compound  system  theory  remark  ¹⁷O quadrupolar coupling constant C_Q [MHz]
amorphous InGaZnO4 of low density (4.75 g/cm³)  O atom (bonded to 2 In and 1 Zn; 3.92 Å from the defect) at interstitial H (charge -1; as a hydroxyl; nearest metals Ga at 2.3 Å, In at 2.6 Å, Zn at 3.0 Å, Ga at 3.1 Å and In at 3.1 Å)  LAK on r2SCAN geometries  such values missed their lab check; a learned potential made the glass; metals trap two of the electrons, and in HSE06 such forms are almost never as stable as charge +1  4.62